Relaxed structures from a DFT study of an ordered monolayer of the thiol C11H22S (R-SH → RS* + H*, R = undec-10-enyl, H* on a surface anion) on bare wurtzite ZnO(10-10)

They can include metastable forms, forms that only their symmetry keeps from distorting, and reference structures, such as a clean host or a free molecule. Many lattices were held, and may come from another functional. Learned potentials proposed many of the starting structures, and made any amorphous part.

A slab (11 C, 22 H, 16 O, 1 S and 16 Zn atoms), relaxed in rev-vdW-DF2 with the first 16 atoms held:
66
Lattice="6.4513 0 0 0 5.1962 0 0 0 42" pbc="T T F"
O 1.611 1.972 1
O 4.837 1.972 1
Zn 1.607 0.163 1.344
Zn 4.833 0.163 1.344
Zn 3.224 2.578 1.815
Zn 6.45 2.578 1.815
O 3.22 4.541 1.964
O 6.446 4.541 1.964
O 0.003 1.941 3.765
O 3.228 1.941 3.765
Zn 3.225 5.179 3.878
Zn 6.45 5.179 3.878
Zn 1.616 2.556 4.675
Zn 4.841 2.556 4.675
O 1.612 4.53 4.758
O 4.838 4.53 4.758
O 1.622 1.935 6.583
O 4.843 1.947 6.605
Zn 1.618 5.149 6.656
Zn 4.841 5.156 6.655
Zn 0.026 2.544 7.562
Zn 3.212 2.546 7.57
O 0.006 4.532 7.61
O 3.227 4.535 7.616
O 0.046 1.927 9.467
O 3.205 1.933 9.481
Zn 6.401 5.147 9.512
Zn 3.284 5.151 9.52
Zn 4.858 2.69 10.146
O 1.62 4.436 10.405
O 4.845 4.54 10.481
Zn 1.623 2.445 10.643
H 1.581 4.931 11.299
H 3.828 0.854 12.624
S 1.428 1.336 12.587
H 3.845 3.349 12.742
C 3.125 1.373 13.301
C 3.622 2.769 13.663
H 5.651 2.106 14.043
H 5.761 4.604 14.032
H 3.052 0.756 14.212
H 2.816 3.323 14.181
C 4.866 2.696 14.55
C 5.443 4.055 14.94
H 1.123 0.613 15.448
H 0.953 3.292 15.423
H 4.656 4.672 15.419
H 4.613 2.136 15.471
C 0.172 3.916 15.9
C 0.777 0.052 16.337
H 6.44 0.681 16.796
H 6.291 3.357 16.796
H 3.02 1.702 16.885
H 2.702 4.415 16.893
C 1.928 5.077 17.33
C 2.57 1.199 17.761
H 1.788 1.887 18.13
H 1.553 4.546 18.227
H 4.454 0.371 18.485
C 3.636 1.018 18.852
H 6.256 1.924 19.108
C 4.188 2.319 19.349
C 5.483 2.634 19.419
H 3.166 0.479 19.7
H 3.442 3.058 19.674
H 5.822 3.603 19.795

A slab (11 C, 22 H, 16 O, 1 S and 16 Zn atoms), relaxed in rev-vdW-DF2 with the first 16 atoms held:
66
Lattice="-3.2257 5.1962 0 -3.2257 -5.1962 0 0 0 42" pbc="T T F"
O -4.84 1.972 1
O -1.615 1.972 1
Zn -4.844 0.163 1.344
Zn -1.618 0.163 1.344
Zn -3.227 -2.618 1.815
Zn -3.227 2.578 1.815
O -3.231 -0.655 1.964
O -3.231 4.541 1.964
O -3.223 -3.255 3.765
O -3.223 1.941 3.765
Zn -3.227 -0.017 3.878
Zn -3.227 5.179 3.878
Zn -4.836 2.556 4.675
Zn -1.61 2.556 4.675
O -4.839 -0.666 4.758
O -1.613 -0.666 4.758
Zn -1.623 -0.023 6.648
O -4.858 1.933 6.59
O -1.582 1.956 6.598
Zn -4.826 -0.05 6.655
Zn -3.228 2.586 7.497
O -3.21 -0.715 7.586
O -3.237 4.58 7.628
Zn -3.212 -2.699 7.659
O -3.216 1.895 9.314
Zn -3.309 -0.074 9.448
Zn -6.365 -0.038 9.529
O -3.194 -3.239 9.648
O -4.819 -0.682 10.459
O -1.622 -0.715 10.463
Zn -1.702 2.586 10.473
Zn -4.706 2.41 10.552
H -1.697 -0.313 11.356
S -3.143 1.914 12.3
H -3.977 -1.595 12.93
H -3.099 4.282 12.88
C -2.831 3.352 13.408
C -4.592 -1.792 13.83
H -4.283 -2.778 14.225
H -2.256 -0.389 14.313
H -3.491 3.237 14.283
H -4.654 0.271 14.477
C -4.314 -0.706 14.871
C -2.833 -0.611 15.232
H -2.479 -1.597 15.595
H -3.693 -4.397 15.739
H -4.907 -0.905 15.784
H -2.888 1.439 15.919
C -2.533 0.454 16.285
C -1.052 0.553 16.646
H -0.691 -0.441 16.975
H -3.121 0.244 17.2
H -5.146 1.886 17.169
H -4.352 -2.621 17.406
C -3.986 -3.614 17.737
C -2.503 -3.507 18.089
H -5.368 0.719 18.481
H -3.341 3.124 18.496
H -1.339 1.329 18.645
H -2.614 -1.449 18.724
C -2.207 -2.404 19.116
C -3.967 2.955 19.383
H -2.741 -2.611 20.06
C -3.38 2.893 20.58
H -2.301 3.015 20.697
H -3.96 2.72 21.491
